First-principles data

formula, symmetry, functional, theoretical onset above band gap [eV], onset of direct absorption at 10 per μm [eV], direct absorption at 589 nm [per μm], efficiency of an ideal solar cell 0.5 μm thick by direct absorption [%]
LiPaGeS4, Imma, r2SCAN shifted to the HSE06 gap, 0.37, 2.68, 1.1, 18.2
RhPS, Pca21, r2SCAN shifted to the HSE06 gap, 0.33, 2.66, 0.00, 10.1
SrMnN2, P21/c, r2SCAN shifted to the HSE06 gap, 0.17, 1.25, 35, 27.3
LiAuGa2S4, I-4, r2SCAN shifted to the HSE06 gap, 0.07, 3.57, 0.00, 10.2
K2TaBr2Cl4, C2/m, r2SCAN+rVV10 shifted to the HSE06 gap, 0.22, 1.57, 0.37, 11.7
La2AgAlSe5, Cmc21, r2SCAN+rVV10 shifted to the HSE06 gap, 0.12, 2.96, 4.5, 21.6
Ni2FeGeO6, P1, r2SCAN+U shifted to the HSE06 gap, 0.05, 2.25, 0.98, 20.1
Rb3Ac2NpS6, C2/m, r2SCAN+rVV10 shifted to the HSE06 gap, 0.06, 4.31, 0.00, 14.4
Mg30AlVO32, P4/mmm, r2SCAN+U shifted to the HSE06 gap, 0.14, 0.94, 1.5, 19.1
USe2Cl2, C2/m, r2SCAN+rVV10 shifted to the HSE06 gap, 0.07, 2.46, 1.9, 19.5
AgBr5, P21/m, r2SCAN+rVV10 shifted to the HSE06 gap, 0.26, 2.73, 0.00, 8.3
Rb2MoCl2F4, C2/m, r2SCAN+U shifted to the HSE06 gap, 0.16, 5.71, 0.00, 1.0